| compound | space group | case | theory | remark | highest optical phonon frequency at Γ [cm^-1] |
|---|---|---|---|---|---|
| Zr<sub>3</sub>BN | R32 | - | DFT (PBEsol) | without LO-TO splitting | 577 |
| YAgGe | P63mc | - | MACE-MPA-0 (machine-learned potential) | without LO-TO splitting | 192 |
| Na2InGaS4 | I-4 | on the lattice of Na2InGaSe4 | DFT (PBEsol) | without LO-TO splitting | 313 |
| GeSi<sub>7</sub> | Cm | - | PET-OMAD-S (machine-learned potential) | without LO-TO splitting | 497 |
| Ba<sub>2</sub>ScO<sub>3</sub>F | P4/nmm | in the Ba<sub>2</sub>YO<sub>3</sub>F lattice | DFT (PBEsol) | without LO-TO splitting | 588 |
| Au<sub>2</sub>CuSn | R3m | -1.5% equibiaxial strain in (10-10) | SevenNet-0 (machine-learned potential) | without LO-TO splitting | 172 |
| Mo6B3C | Amm2 | -1.5% biaxial strain in the (001) plane | SevenNet-0 (machine-learned potential) | without LO-TO splitting | 685 |
| KMg<sub>2</sub>Cd<sub>2</sub>P<sub>3</sub> | R-3m | - | DFT (PBEsol) | without LO-TO splitting | 377 |
| NaIn<sub>3</sub>P<sub>2</sub>Se<sub>2</sub> | P-4m2 | - | HSE06 hybrid DFT | without LO-TO splitting | 332 |
| Rh<sub>7</sub>Ga | Fm-3m | in the Co<sub>7</sub>Ga lattice | PET-OMat-S (machine-learned potential) | without LO-TO splitting | 425 |
| Ni<sub>4</sub>MnGe<sub>3</sub> | Im-3m | - | r2SCAN meta-GGA | not the ground state; without LO-TO splitting | 261 |
| Sc<sub>2</sub>InY<sub>3</sub>N<sub>6</sub> | P-3m1 | - | PET-OMAD-S+D3(BJ) (machine-learned potential) | without LO-TO splitting | 614 |
| FrBr2 | C2/m | - | r2SCAN meta-GGA | without LO-TO splitting | 215 |
| CdBe3STe3 | R3m | - | PET-MAD-S 1.6 (machine-learned potential) | without LO-TO splitting | 484 |
| BaAg<sub>2</sub>S<sub>2</sub> | P-3m1 | - | PET-OMAD-S (machine-learned potential) | without LO-TO splitting | 259 |
| BaMgSbH | P3m1 | - | PET-OMat-S (machine-learned potential) | without LO-TO splitting | 986 |
| Ta<sub>2</sub>GaC MAX phase | - | -2.4% equibiaxial strain in (0001) | SevenNet-l3i5 (machine-learned potential) | without LO-TO splitting | 639 |
| KRbNa<sub>2</sub>ZrTe<sub>4</sub> | P2 | - | HSE06 hybrid DFT | without LO-TO splitting | 242 |
| Be<sub>2</sub>CdZn<sub>2</sub>S<sub>5</sub> | R3m | biaxially strained by +3% in the (11-20) plane, cell otherwise fixed | r2SCAN meta-GGA | without LO-TO splitting | 592 |
| Ni3In | Pm-3m | +2.4% uniaxial strain along [001], other dimensions held | HSE06 hybrid DFT | without LO-TO splitting | 241 |
| TiSe2 | R-3m | - | r2SCAN+rVV10 | without LO-TO splitting | 304 |
| C1 Mo1 N2 Nb3 | Imm2, #44 | - | PET-MAD-S 1.6 (machine-learned potential) | without LO-TO splitting | 666 |
| ScHfP<sub>2</sub> | P4/mmm | - | SevenNet-0 (machine-learned potential) | without LO-TO splitting | 308 |
| K<sub>2</sub>TlVSe<sub>4</sub> | I-42m | uniaxial strain ε = -2% along [001] | PET-OMat-S+D3(BJ) (machine-learned potential) | without LO-TO splitting | 371 |
| MgYZn2Ga | I-4m2 | - | PET-OMat-S (machine-learned potential) | without LO-TO splitting | 265 |
| GaRhF<sub>6</sub> | R-3 | in the InRhF<sub>6</sub> lattice | DFT (PBEsol) | without LO-TO splitting | 591 |
| monoclinic wolframite scandium niobate | - | uniaxial strain ε = -2% along [001] | r2SCAN meta-GGA | without LO-TO splitting | 823 |
| LaZrZn6 | P-6m2 | - | DFT (PBEsol) | without LO-TO splitting | 206 |
| LiYPdGe | F-43m | - | DFT-LDA | without LO-TO splitting | 350 |
| AgCuCdSnSe<sub>4</sub> | I-4 | - | DFT (PBEsol) | without LO-TO splitting | 221 |
| Zr<sub>4</sub>Fe<sub>2</sub>Pd<sub>2</sub>Bi<sub>3</sub>Sb | C2 | in the Zr<sub>4</sub>Fe<sub>2</sub>Ni<sub>2</sub>Bi<sub>3</sub>Sb lattice | PET-OMat-S (machine-learned potential) | without LO-TO splitting | 256 |
| Y<sub>3</sub>Sc<sub>2</sub>Al<sub>2</sub>N<sub>7</sub> | R-3m | - | DFT (PBEsol) | without LO-TO splitting | 645 |